## S3 Se3 Sn2 Zr1, 2D sheet
PBEsol results
remark: doubtful
electron affinity: 5.7 eV

## TaCuAl [Amm2]
r2SCAN results
density of states within about 0.4 eV of the Fermi level: 0.523 states/eV per atom

## ordered In0.5Ga0.5AlO3 [R3, rhombohedral], Cd at the Al position (Cd_Al) (site 1 of 2), 1 in 8
PBE+rVV10L results
computed widest gap near the Fermi level: 2.308 eV
computed gap between filled and empty levels: 0.000 eV

## MgZn3O4 [Amm2], (010) surface, 11.9 Å film
HSE06@PBE results
remark: doubtful: the step to a band edge, which was taken from another method's bands, may not hold here
work function: 6.2 eV